Calculated properties

formula, theory, minimum Co-Co internuclear distance [Å], nearest-neighbor Co-Si distance (shortest) [Å], minimum Si-Si internuclear distance [Å]
the Σ7 (312) twin boundary in B20 CoSi, r2SCAN, 2.46, 2.15, 2.30